First-principles data

r2SCAN gives K₂LiV₅O₁₄·5H₂O in P1̄ a minimum oxygen–hydrogen bond distance d_min of 0.96 Å, a minimum vanadium–oxygen bond distance d_min of 1.59 Å, a minimum lithium–oxygen bond distance d_min of 2.06 Å and a minimum potassium–oxygen bond distance d_min of 2.68 Å.
r2SCAN gives CCrGaTa in P6₃mc a minimum chromium–carbon bond distance d_min of 2.00 Å, a minimum tantalum–carbon bond distance d_min of 2.19 Å and a minimum chromium–gallium bond distance d_min of 2.72 Å.
r2SCAN gives Fe₈GaZr₃ in R3m a smallest iron–iron separation d_min of 2.45 Å, a minimum iron–gallium bond distance d_min of 2.83 Å and a minimum zirconium–iron bond distance d_min of 2.83 Å.
r2SCAN gives MoNi9Sn2 in P4/mmm a minimum molybdenum–nickel bond distance d_min of 2.51 Å, a smallest nickel–nickel separation d_min of 2.51 Å and a minimum nickel–tin bond distance d_min of 2.59 Å.
r2SCAN+U predicts that Br₈PbTl₂U in P1̄ has a minimum uranium–bromine bond distance d_min of 2.74 Å, a minimum lead–bromine bond distance d_min of 2.95 Å and a minimum thallium–bromine bond distance d_min of 3.12 Å.
r2SCAN+rVV10 gives Sr2MgP2 in Ibam a minimum magnesium–phosphorus bond distance d_min of 2.57 Å and a minimum strontium–phosphorus bond distance d_min of 3.04 Å.
r2SCAN+rVV10 predicts that AuBa₁₂Pd₅ in C2/m has a minimum barium–palladium bond distance d_min of 3.14 Å and a minimum barium–gold bond distance d_min of 3.23 Å.
r2SCAN+U gives Am₂CoO₁₄S₂Te₂ in P1̄ a minimum sulfur–oxygen bond distance d_min of 1.47 Å, a minimum tellurium–oxygen bond distance d_min of 1.88 Å, a minimum cobalt–oxygen bond distance d_min of 2.07 Å and a minimum americium–oxygen bond distance d_min of 2.35 Å.
r2SCAN gives GaGeSr₂ in P2₁/m a minimum gallium–germanium bond distance d_min of 2.64 Å and a minimum strontium–germanium bond distance d_min of 3.30 Å.
r2SCAN+rVV10 gives AsP in P21/m a smallest phosphorus–phosphorus separation d_min of 2.28 Å and a minimum arsenic–phosphorus bond distance d_min of 2.37 Å.
r2SCAN gives La2Pd4Zn3Al in P-4m2 a minimum palladium–zinc bond distance d_min of 2.53 Å, a minimum palladium–aluminum bond distance d_min of 2.54 Å and a minimum lanthanum–zinc bond distance d_min of 3.28 Å.
r2SCAN gives GdCoSi3 in I4mm a minimum cobalt–silicon bond distance d_min of 2.21 Å and a minimum gadolinium–silicon bond distance d_min of 2.95 Å.
r2SCAN predicts that SrMnSn in P4/nmm has a minimum manganese–tin bond distance d_min of 2.85 Å and a minimum strontium–tin bond distance d_min of 3.42 Å.
r2SCAN gives LaYbZn₂ in Fm3̄m a minimum lanthanum–zinc bond distance d_min of 3.18 Å and a minimum ytterbium–zinc bond distance d_min of 3.18 Å.
r2SCAN+U predicts that O₁₂PuSc₆ in R3̄ has a minimum plutonium–oxygen bond distance d_min of 2.05 Å and a minimum scandium–oxygen bond distance d_min of 2.06 Å.
r2SCAN+U predicts that Pb2NiPdO6 in R3 has a minimum palladium–oxygen bond distance d_min of 1.99 Å, a minimum nickel–oxygen bond distance d_min of 2.04 Å and a minimum lead–oxygen bond distance d_min of 2.21 Å.